rutile SnO2, Vac_Sn–F_O, charge-state-specific ground-state geometry / r2SCAN (remark: the supercell may bias an open shell's anisotropy; not checked against measurements) / slope of the formation energy with tensile biaxial strain in the (001) plane (charge -2, Fermi level at the valence band top) -169 meV/% / slope of the formation energy with tensile strain under uniaxial stress along [100] (charge -2, Fermi level at the valence band top, minimum over orientations) -45 meV/% / slope of the formation energy with tensile strain under uniaxial stress along [100] (charge -2, Fermi level at the valence band top, maximum over orientations) -22 meV/%
hafnon (HfSiO4), Vac_Si center, charge-state-specific ground-state geometry / DD-r²SCAN (remark: the supercell may bias an open shell's anisotropy; not checked against measurements) / slope of the formation energy with tensile biaxial strain in the (001) plane (charge -1, Fermi level at the valence band top) -112 meV/% / slope of the formation energy with tensile strain under uniaxial stress along [100] (charge -1, Fermi level at the valence band top, minimum over orientations) -62 meV/% / slope of the formation energy with tensile strain under uniaxial stress along [100] (charge -1, Fermi level at the valence band top, maximum over orientations) -44 meV/%
polar orthorhombic HfO2 (Pca21, #29), Ti_Hf center, charge-state-specific ground-state geometry / DD-r²SCAN (remark: the supercell may bias an open shell's anisotropy; not checked against measurements) / slope of the formation energy with tensile biaxial strain in the (001) plane (charge -1, Fermi level at the valence band top) 34 meV/% / slope of the formation energy with tensile strain under uniaxial stress along [100] (charge -1, Fermi level at the valence band top) 24 meV/%
HfZrO4 (Pc, #7), Vac_O–Al_Zr, ordered alloy, ground-state structure in each charge state / r2SCAN (remark: the supercell may bias an open shell's anisotropy; not checked against measurements) / slope of the formation energy with tensile biaxial strain in the (001) plane (charge 0) 80 meV/% / slope of the formation energy with tensile strain under uniaxial stress along [100] (charge 0) 12 meV/%
monoclinic ZrO2 (P21/c, #14), Mn_Zr center, charge-state-specific ground-state geometry / r2SCAN (remark: the supercell may bias an open shell's anisotropy; not checked against measurements) / slope of the formation energy with tensile biaxial strain in the (001) plane (charge -1, Fermi level at the valence band top) 26 meV/% / slope of the formation energy with tensile strain under uniaxial stress along [100] (charge -1, Fermi level at the valence band top) -35 meV/%
tetragonal GeO2, Cu_Ge center, charge-state-specific ground-state geometry / r2SCAN (remark: the supercell may bias an open shell's anisotropy; not checked against measurements) / slope of the formation energy with tensile biaxial strain in the (001) plane (charge 0) -34 meV/% / slope of the formation energy with tensile strain under uniaxial stress along [100] (charge 0) -9 meV/%
bixbyite In2O3, Cr_In center, charge-state-specific ground-state geometry / r2SCAN (remark: the supercell may bias an open shell's anisotropy; not checked against measurements) / slope of the formation energy with tensile biaxial strain in the (001) plane (charge +1, Fermi level at the valence band top, minimum over orientations) 96 meV/% / slope of the formation energy with tensile biaxial strain in the (001) plane (charge +1, Fermi level at the valence band top, maximum over orientations) 111 meV/% / slope of the formation energy with tensile strain under uniaxial stress along [110] (charge +1, Fermi level at the valence band top, minimum over orientations) 29 meV/% / slope of the formation energy with tensile strain under uniaxial stress along [110] (charge +1, Fermi level at the valence band top, maximum over orientations) 37 meV/%
monoclinic Ga2O3, Re_Ga center, charge-state-specific ground-state geometry / r2SCAN (remark: the supercell may bias an open shell's anisotropy; not checked against measurements) / slope of the formation energy with tensile biaxial strain in the (001) plane (charge +3, Fermi level at the valence band top) -60 meV/% / slope of the formation energy with tensile strain under uniaxial stress along [100] (charge +3, Fermi level at the valence band top) 38 meV/%
sapphire (Al2O3), Ca_Al center, charge-state-specific ground-state geometry / DD-r²SCAN (remark: the supercell may bias an open shell's anisotropy; not checked against measurements) / slope of the formation energy with tensile biaxial strain in the (001) plane (charge 0) -379 meV/% / slope of the formation energy with tensile strain under uniaxial stress along [100] (charge 0, minimum over orientations) -168 meV/% / slope of the formation energy with tensile strain under uniaxial stress along [100] (charge 0, maximum over orientations) -114 meV/%
α-quartz SiO2, Os_Si center, charge-state-specific ground-state geometry / HSE06 (remark: the supercell may bias an open shell's anisotropy; not checked against measurements) / slope of the formation energy with tensile biaxial strain in the (001) plane (charge -1, Fermi level at the valence band top) 9 meV/% / slope of the formation energy with tensile strain under uniaxial stress along [100] (charge -1, Fermi level at the valence band top, minimum over orientations) -66 meV/% / slope of the formation energy with tensile strain under uniaxial stress along [100] (charge -1, Fermi level at the valence band top, maximum over orientations) 41 meV/%
hexagonal La2O3 (P-3m1), Co on La's site, in its lowest form at each charge / r2SCAN (remark: the supercell may bias an open shell's anisotropy; not checked against measurements) / slope of the formation energy with tensile biaxial strain in the (001) plane (charge 0) 174 meV/% / slope of the formation energy with tensile strain under uniaxial stress along [100] (charge 0, minimum over orientations) 25 meV/% / slope of the formation energy with tensile strain under uniaxial stress along [100] (charge 0, maximum over orientations) 38 meV/%
β-Si3N4, Au_i center, charge-state-specific ground-state geometry / DD-r²SCAN (remark: the supercell may bias an open shell's anisotropy; not checked against measurements) / slope of the formation energy with tensile biaxial strain in the (001) plane (charge 0) -201 meV/% / slope of the formation energy with tensile strain under uniaxial stress along [100] (charge 0) -58 meV/%